Calculated properties

Compound, Symmetry, Case, Method, Remark, Result, experimental value
ZrTi2GeO8, Pm, -, PBEsol, doubtful, harmonic mean of the directional hole effective masses 4.402 mₑ, -
orthorhombic TiNiSi, Pnma, "(001) surface plane, film thickness 10.4 Å", PBEsol, -, work function φ 4.01 eV, -
ordered Hf0.5Zr0.5SiO4, I-4m2, -, RPBE, doubtful: it includes the strain energy of another functional's geometry, formation energy -2.98 eV atom⁻¹, -
HfPtS4, P2/m, "two-dimensional (2D) nanosheet, 2-layer", PBEsol, "doubtful: the cells may differ in a second way, such as a distortion that only some of them made, so their differences needn't come from the stated change", valence band maximum below the vacuum level 6.17 eV, -
ZnAg, C2/m, -, PBEsol, -, mean Zn–neighbor distance (12 nearest neighbors) 2.794 Å; mean Ag–neighbor distance (12 nearest neighbors) 2.822 Å, -
ordered In0.5GaAl0.5O3, R3, "neutral Va_Al, 40-atom supercell, referenced to the pure elements", PET-OMat-S (machine-learned potential), -, formation enthalpy 12.07 eV, -
SnSb, I-4m2, "(100) surface plane, film thickness 5.9 Å", r2SCAN, doubtful: it includes the strain energy of another functional's geometry, E_surf 0.27 J/m^2, -
rock-salt PbS, -, "(001) surface plane, film thickness 8.8 Å", LAK, -, electron affinity 3.16 eV, PbS (Fm-3m): electron affinity = 4.6 eV (300 K)
rock-salt ScSe, Fm-3m, "(001) surface plane, film thickness 8.1 Å", PBEsol, -, E_surf 0.48 J/m^2, -
LiPbOI, C2/m, "(010) surface plane, film thickness 8.1 Å", PBE, -, valence band maximum below the vacuum level 5.36 eV, -
Au3Bi3In2Sn, P3m1, -, PBE+D3(BJ), -, DOS near E_F (about ±0.4 eV) 0.407 states/eV per atom, -
In4BrClI2, Cm, -, PBEsol, -, theoretical band-gap energy 0.90 eV, -
InAl5P6, P3m1, "neutral P vacancy (site 5 of 6), 48-atom cell", PBEsol, "doubtful: the moment doesn't fit the electron count, so bands are partly filled on this k-mesh", net μ_spin per cell 0.540 μ_B; maximum spin magnetic moment on a single atom 0.030 μ_B, -
ordered PtPdGe0.5Si1.5, Pm, "Bi_Si (site 3 of 3), (001) biaxial strain ε_∥ = -1.6% (ordered-cell indexing), 16.7% Bi", PBEsol, -, DOS near E_F (about ±0.4 eV) 0.371 states/eV per atom, -
MgHg2S2Se, P3m1, "(11-20) surface plane, film thickness 8.4 Å", PBE+D3(BJ), -, electron affinity 4.43 eV, -
In4Al2N5P, Cm, "Ga_Al (site 2 of 2), 1-in-4 replacement", PBEsol, -, DOS near E_F (about ±0.4 eV) 0.062 states/eV per atom, -
CaC2-I, I4/mmm, "(110) surface, 10.8 Å film", HSE06@PBE, -, "theoretical direct gap E_g,dir 3.113 eV", -
ordered W0.5Mo0.5Se2, P-6m2, -, MACE-MPA-0+D3(BJ) (machine-learned potential), -, cell volume per atom 20.5 Å^3/atom, -
L12 Ni3Fe, Pm-3m, "(111) surface plane, film thickness 8.2 Å", PBEsol, -, DOS near E_F (about ±0.2 eV) 0.860 states/eV per atom; spin polarization P close to the Fermi level -67.91 %; maximum spin magnetic moment on a single atom 2.956 μ_B, -
LuNi2B2C, I4/mmm, "neutral B vacancy, 30-atom cell", LDA, -, mean outward relaxation of the nearest neighbours around the defect -0.236 Å; largest displacement of a host atom 0.236 Å, -
PbGeSi6C6Sn2, Pm, -, PET-OMAD-S (machine-learned potential), -, highest zone-center phonon frequency of the computed cell 851.5 cm-1, -
Be2YNbSi2, P-3m1, "(11-20) surface plane, film thickness 3.7 Å", PBE, -, work function φ 4.06 eV, -
LuScTi2O7, C2, -, PBEsol, -, a-axis length 6.452 Å; b-axis lattice constant 9.043 Å; c-axis length 5.187 Å; conventional unit-cell parameter β 100.3 deg, -
ordered Zr0.5Ti0.5GeSi, C2, -, r2SCAN, -, cell volume per atom 16.2 Å^3/atom, -
Mg3P2, P-3m1, "(11-20) surface, 8.3 Å film", PBE, doubtful: it includes the strain energy of another functional's geometry, E_surf 0.83 J/m^2, -
AlIn3Ga2P2Sb4, C2, -, r2SCAN, doubtful: the gap is so narrow that the bands may be inverted, electron effective mass 0.04 mₑ, -
MoN, P63/mmc, -, r2SCAN, -, DOS near E_F (about ±0.4 eV) 0.414 states/eV per atom, -
SrCa2PbO, P4/mmm, -, HSE06, doubtful: it includes the strain energy of another functional's geometry, enthalpy of mixing ΔH_mix from the Pm-3m end members Sr3PbO and Ca3PbO 23.89 meV/atom, -
ordered Sn0.5Ge0.5Se, -, two-dimensional (2D) nanosheet, HSEsol, doubtful, valence band maximum below the vacuum level 5.16 eV, -
ordered Ge0.5Si0.5O2, C222_1, "Ga_Ge, 1-in-4 replacement", WC, -, net μ_spin per cell 0.999 μ_B; maximum spin magnetic moment on a single atom 0.102 μ_B, -
Mo3Ru3Co, R3m, "(11-20) surface plane, film thickness 5.4 Å", PBEsol, -, E_surf 2.83 J/m^2, -
ordered Mg0.75Hg0.25S0.25Te0.75, P3m1, "(11-20) surface plane, film thickness 11.1 Å", PBEsol, -, valence band maximum below the vacuum level 5.35 eV, -